DFT results

formula	symmetry	theory	remark	ΔE_mix vs. F-43m ZnS and F-43m ZnO [meV atom⁻¹]
Zn2SO	No. 115	LDA (VWN)	doubtful: it includes the strain energy of another functional's geometry	103.5